Compound	Case	Functional	Remark	Result
gas-phase ligand exchange Rh(C2H4)2(acac) + SiH2Cl2 → Rh(C2H4)2Cl + SiH2ClOC(CH3)(CHC(CH3)(O))	acac: acetylacetonate	PW6B95-D3(BJ)//ωB97X-D3(BJ)	not checked against measurements; the saddle lies below the separated products	activation enthalpy at 298 K (from separated reactants, singlet path) 55.8 kJ/mol
3C-GaP	hafnium substituting for gallium, μ_tot(q = +1) = 0 μB, μ_tot(q = 0) = 1 μB	hybrid DFT (HSE06)	such energies were too low in their lab check	vertical emission energy if radiative (electron capture at charge +1) 0.62 eV; vertical photoionization energy (electron release from charge 0) 0.80 eV; vertical emission energy if radiative (hole capture at charge 0) 1.46 eV; vertical photoionization energy (hole release from charge +1) 1.64 eV
wurtzite AlN	scandium substituting for aluminum adjacent to zirconium substituting for aluminum, lowest formation energy configuration for each q	DFT (r2SCAN)	not checked against measurements	relaxation volume (charge 0) 17.4 Å³; slope of the formation energy with tensile biaxial strain in the (001) plane (charge 0) -379 meV/%; slope of the formation energy with tensile strain under uniaxial stress along [100] (charge 0, minimum over orientations) -155 meV/%; slope of the formation energy with tensile strain under uniaxial stress along [100] (charge 0, maximum over orientations) -112 meV/%
ferroelectric orthorhombic HfO2	zirconium substituting for hafnium adjacent to an oxygen vacancy, charge -1, spin 1/2, on the O site with 4 Hf at a mean 2.18 Å, about C1 symmetry, nucleus: O with 3 Hf at 2.02 to 2.17 Å, 5.48 Å from the atom with the most spin	r2SCAN on HSE06 geometries	the electron may be partly the host's own	quadrupole coupling eQVzz/h of ¹⁷O 1.63 MHz; net spin on the atom (in its Voronoi cell) 0.007 electrons
Si(100)-(2×1), with one OH and one H on each dimer, and every OH on the same side of the row	Cl atom (in a molecule with no bond to the surface; bonded to 3 F) of intact adsorbed ClF3, coverage 0.85 per nm²	PBEsol ΔSCF on r2SCAN+rVV10 geometries	not checked against measurements; the surface is metastable, as it has a lower form; at best metastable, as a reacted form is lower; less sure, as electrons probably drifted into a level that the hole pulls down; a charge-transfer final state, so the main line may lie higher; functionals disagree widely	core-level Cl 2p3/2 binding-energy shift (relative to Cl bonded to 3 F in gaseous ClF3) -5.68 eV
the gas-phase dissociative ionization e⁻ + LaCl2(NHtBu) → LaCl2 + NHtBu⁺ (rearranged) + 2 e⁻	-	CCSD(T)//ωB97X-D3(BJ)	not checked against measurements	thermochemical threshold energy at 0 K 9.12 eV
OH-terminated α-cristobalite SiO2(101) with 4.9 single Si-OH groups per nm²	band of the O-H stretch of weakly hydrogen-bonded OH bonded to Si (the lower in wavenumber of 2 such; one mode per cell) at the reacting site before the step Al-O-H* + HfCl4 → Al-O-HfCl3* + HCl (earlier: AlMe3 monomer binds at O-H and loses Me as CH4, then H2O replaces the grafted group's Me with OH, releasing CH4 (twice)), lateral cell size 1.6 nm²	rev-vdW-DF2	such values missed their lab check in r2SCAN+rVV10	harmonic wavenumber 3549 cm-1
Mo interstitial in a-Ge2As3Se5	averaged over the lowest-energy site in each cell	PBEsol on r2SCAN geometries	not checked against measurements; a learned potential made the glass; the guest binds to a flaw of the glass in some cells; this method may prefer other sites; charge or spin leaves the guest in some cells; inside a band	transition level above valence band (+4/+3) -0.78 eV
amorphous Al2O3 with 7.2 OH per nm²	C atom (in C12H33N4Zr; bonded to 3 H and N; one of 4 alike) of reacted Zr(NEtMe)4 (turned into C12H33N4Zr (with H from the slab, on O)), coverage 0.45 per nm²	r2SCAN ΔSCF on r2SCAN+rVV10 geometries	its lab check passed, but had no case like this; one small patch, and a learned potential made the glass; the surface is metastable, as it has a lower form; other products may be lower	core-level C 1s binding energy (from the vacuum level of the adsorbate-free surface, calibrated to one measured line) 290.84 eV
interstitial H in amorphous In-Sn-Zn-O with an In:Sn:Zn atomic ratio of 4:1:1	+1 charge state, OH with O bonded to Zn (2.11 Å) and In×2 (2.19/2.25 Å), d(H···O) = 1.73 Å to the next O	DFT (r2SCAN)	a learned potential made the glass; this method's wavenumbers just missed their lab check	harmonic O-H stretch wavenumber 3228 cm-1; O-H bond length 0.990 Å; Bader charge of H 0.61 e
SiH3CH3 on the Si-terminated TiSi2(111) slab (Strukturbericht C54, initial Br adatom density 8.8 per nm²)	simulation cell of 1.36 nm² in the surface plane	rev-vdW-DF2	the surface itself rearranges; an adsorbed state may be short-lived; the layer has a lower arrangement that the search missed; the search may have missed a lower arrangement of the layer; may include a further rebuilding of the surface; the layer is metastable	C-H bond length within the adsorbate 1.10 Å; C-Si bond length within the adsorbate 1.88 Å; longest Si-H bond length within the adsorbate 1.50 Å
rhombohedral AlLaO3	erbium substituting for aluminum	r2SCAN with HSE06 band edges + a polaron self-interaction correction	-	zero phonon line (electron capture at charge +1) 4.67 eV; relaxation energy (electron capture at charge +1) 1.10 eV; mean phonon energy (electron capture at charge +1) 59 meV; lower bound on the Huang Rhys factor (electron capture at charge +1) 18.6; classical barrier to nonradiative capture (electron capture at charge +1) 2.89 eV; emission width at 300 K (electron capture at charge +1) 0.67 eV